Calculated properties

the reaction CH3N(CH2)CH3* → CH3N(CH2)CH2* + H* on Al/Cu-terminated θ-CuAl2(101); RPBE//rev-vdW-DF2 (remark: not checked against measurements); reaction energy at infinite separation of the adsorbed species: 0.52 eV
the reaction N2H4* → 2 NH2* on Ir(211) precovered with 1.6 hfac per nm², 1.82 nm² cell, hfac: hexafluoroacetylacetonate; r²SCAN+rVV10//rev-vdW-DF2 (remark: not checked against measurements); reaction energy at infinite separation of the adsorbed species: -1.98 eV